Calculated properties

| compound | symmetry | case | functional | remark | result |
|---|---|---|---|---|---|
| Al4SnRhSc | P4/mmm, No. 123 | +0.5% biaxial strain in the (100) plane | HISS | - | volume 17.8 Å³ per atom |
| C6H4BClF3AsO2 | C2/c | - | DFT-LDA | doubtful: it includes the strain energy of another functional's geometry | energy of formation -0.76 eV per atom |
| Ni7Fe6Cr | P4/mmm, No. 123 | at 1.5 GPa | r2SCAN meta-GGA | - | volume 11.0 Å³ per atom |
| InNi3Sc4 | R-3m, No. 166 | - | DFT (PBEsol) | - | energy of formation -0.45 eV per atom |